Calculated properties

When a neutral vacancy on the tin sublattice (VSn) in PtSnSb [P2/m, #10] (Sn-rich) is calculated with r2SCAN, the energy of formation is 2.0 eV.